| Formula | Space group | Case | Method | Remark | Result |
|---|---|---|---|---|---|
| SrB<sub>2</sub>O<sub>4</sub> | Cccm, orthorhombic | with the lattice vectors of CaB<sub>2</sub>O<sub>4</sub> | r2SCAN | without LO-TO splitting | highest Γ-point phonon frequency 1271 1/cm |
| SbBiTeSe<sub>2</sub> | Cm, monoclinic | - | LDA | - | formation energy from the elements -0.2 eV atom⁻¹ |
| Co<sub>4</sub>AsP<sub>3</sub>SeS<sub>3</sub> | R3, rhombohedral | - | PBEsol | - | V/N 13 A^3/atom |
| BaSr | Cmmm, orthorhombic | - | HSE06 | - | V/N 61 A^3/atom |